Simulation summary

InScGaN3 (space group Cc, no. 9)
functional: SOGGA11
remark: doubtful: it includes the strain energy of another functional's geometry
energy of mixing ΔE_mix (reference states: GaIn2N3 and GaSc2N3, both in space group Imm2): -6.286 meV atom⁻¹

B20 NiSi (space group P213), Ir substituting for Si, 1 in 16
functional: r2SCAN+SOC
density of states within about 0.4 eV of the Fermi energy: 0.322 states/eV per atom

Ni9Hf2Mg (space group P4/mmm, no. 123), point defect W_Hf, substituted fraction x = 1/8
functional: SCAN+rVV10
remark: doubtful: it includes the strain energy of another functional's geometry
substitutional energy: 1.6 eV

Ti6Ba2O13 (space group C2/m, no. 12), point defect La_Ti (site 3 of 3), substituted fraction x = 1/12
functional: PET-OMAD-S (machine-learned potential)
substitutional energy: 2.4 eV

AgHS (space group Aem2), sheet, 2 layers
functional: rev-vdW-DF2
VBM depth below vacuum: 5.3 eV

AgAu6Mg (space group P-6m2, no. 187), neutral point defect V_Au (site 2 of 2), 24 atoms/cell
functional: r2SCAN
average outward relaxation of the first-neighbor shell around the defect: -0.049 Å
maximum host-atom displacement Δr_max: 0.102 Å

BeP2 (space group P2_1/c, no. 14), (100) surface plane, 7.9 Å thick film
functional: r2SCAN
surface energy σ: 0.8 J/m2

CaFe2SiP (space group I4mm)
functional: HSE06
density of states within about 0.2 eV of the Fermi energy: 0.554 states/eV per atom

PtTa (space group Cmcm, no. 63), (110) surface plane, 10.8 Å thick film
functional: r2SCAN
work function Φ: 4.3 eV

AlGa3Pt2Sc2 (space group Cm, no. 8), (010) surface plane, 8.4 Å thick film
functional: PBEsol
density of states within about 0.2 eV of the Fermi energy: 0.489 states/eV per atom

CuP2BiSe6 (space group R-3, no. 148), isolated sheet, 2 layers thick
functional: rev-vdW-DF2
VBM depth below vacuum: 5.6 eV

Be2MgZnGe4N8 (space group Pm)
functional: PBEsol
electron effective mass m*: 0.23 m_e